Calculated properties

r²SCAN gives Mo1 Si1 W2 [P4<sub>2</sub>/mmc, no. 131] a density of states within about 0.2 eV of the Fermi energy of 0.430 states/eV per atom. MS-B86bl predicts that Mo1 Zr7 [P4/mmm, no. 123] has a density of states within about 0.2 eV of the Fermi energy of 1.560 states/eV per atom. r²SCAN predicts that Ag1 Cd2 Ga1 [R3m, no. 160] has a density of states within about 0.2 eV of the Fermi energy of 0.284 states/eV per atom and a mean carrier speed at the Fermi energy of 10.37 10⁵ m/s. GGA-PBEsol predicts that Ag2 Al1 Cu1 [Pmmm, no. 47] has a density of states within about 0.2 eV of the Fermi energy of 0.277 states/eV per atom, a mean carrier speed at the Fermi energy of 11.09 10⁵ m/s, a modulus of rigidity (Hill average) of 31.83 GPa, an aggregate Young's modulus Y (VRH) of 88.01 GPa, a Poisson's ratio (Voigt–Reuss–Hill average) of 0.382 and a longitudinal sound velocity v<sub>l</sub> (polycrystalline) of 4.424 km s⁻¹. r2SCAN+SOC predicts that As1 Nb1 Si3 Ta1 [Cm, no. 8] has a density of states within about 0.2 eV of the Fermi energy of 0.522 states/eV per atom. LDA (VWN) predicts that Cu1 Hf1 Zr4 [P4/mmm, no. 123] has a density of states within about 0.2 eV of the Fermi energy of 1.223 states/eV per atom. r2SCAN+D3(BJ)-ATM gives MoSi2-type Au<sub>2</sub>Al ([110] axis strained uniaxially by -0.8%) a density of states within about 0.2 eV of the Fermi energy of 0.221 states/eV per atom, a mean carrier speed at the Fermi energy of 12.32 10⁵ m/s, a strain energy of 0.384 meV per atom and a σ (uniaxial, tension positive) of -0.955 GPa. DFT-LDA predicts that Cu1 La1 Ni1 Sc1 [Amm2, no. 38] (same cell size and shape as LaYNiCu) has a density of states within about 0.2 eV of the Fermi energy of 0.921 states/eV per atom.